Simulation summary

Task: estimate the GLLB-SC result for Ge2Bi2Te5 (Cm, no. 8).
Answer: calculated energy gap 0.61 eV

Q: What does HSE give for a two-dimensional (2D) nanosheet of stannic sulfide?
A: The calculated energy gap is 2.43 eV.